crystal  symmetry  method  remark  result
SrNiSiGe2  Fmm2  MACE-MPA-0 (machine-learned potential)  -  maximum zone-centre vibrational frequency of the computational cell 288.4 cm⁻¹; energy of mixing ΔE_mix (reference states: SrNiSi3 and SrNiGe3, both in space group I4mm) 14.64 meV atom⁻¹
YBiS3  P2_1/m  r2SCAN  -  maximum zone-centre vibrational frequency of the computational cell 317.8 cm⁻¹
Sn3Si2Ge  Cm  PBEsol  doubtful: it relaxed to a cell whose proportions differ from the given one's by over 8%  maximum zone-centre vibrational frequency of the computational cell 378.3 cm⁻¹; energy of mixing ΔE_mix (reference states: SnGe and SnSi, both in space group Imm2) 11.96 meV atom⁻¹
K2OsO2Br2Cl2  Fmmm  r2SCAN  -  maximum zone-centre vibrational frequency of the computational cell 956.9 cm⁻¹
Y4RuNi  I422  MACE-MPA-0 (machine-learned potential)  -  maximum zone-centre vibrational frequency of the computational cell 175.4 cm⁻¹
SnSi3S4Te4  P1  rVV10  -  maximum zone-centre vibrational frequency of the computational cell 520.8 cm⁻¹; energy of mixing ΔE_mix (reference states: SiSTe and SnSTe, both in space group P21/c) 2.598 meV atom⁻¹
K2HgBrCl3  Cm  r2SCAN  -  maximum zone-centre vibrational frequency of the computational cell 252.4 cm⁻¹
Mn2As5P3  P1  PBEsol  -  maximum zone-centre vibrational frequency of the computational cell 427.1 cm⁻¹; energy of mixing ΔE_mix (reference states: MnP4 and MnAs4, both in space group P-1) 46.07 meV atom⁻¹
AlGa3N4  P-43m  r2SCAN  -  maximum zone-centre vibrational frequency of the computational cell 711.6 cm⁻¹; energy of mixing ΔE_mix (reference states: AlN and GaN, both in space group F-43m) 1.003 meV atom⁻¹
HfSnTiSe6  Cm  rVV10  -  maximum zone-centre vibrational frequency of the computational cell 248.4 cm⁻¹
BaSrSeSO8  P3m1  PBEsol  -  maximum zone-centre vibrational frequency of the computational cell 1140 cm⁻¹
Ba2CoO3  Immm  CHGNet 0.3.0 (machine-learned potential)  -  maximum zone-centre vibrational frequency of the computational cell 336.3 cm⁻¹
Al4S2Te3Se  P1  r2SCAN  -  maximum zone-centre vibrational frequency of the computational cell 480.9 cm⁻¹; energy of mixing ΔE_mix (reference states: Al2SSe2 and Al2STe2, both in space group Imm2) 9.837 meV atom⁻¹
PtRhB2  F222  PET-OMat-S (machine-learned potential)  -  maximum zone-centre vibrational frequency of the computational cell 802.5 cm⁻¹
CsLiSnBr6  P312  HSE06  -  maximum zone-centre vibrational frequency of the computational cell 250.5 cm⁻¹
Ba4Zn2As3P  Cm  r2SCAN  -  maximum zone-centre vibrational frequency of the computational cell 246.2 cm⁻¹; energy of mixing ΔE_mix (reference states: Ba2ZnAs2 and Ba2ZnP2, both in space group Ibam) 1.507 meV atom⁻¹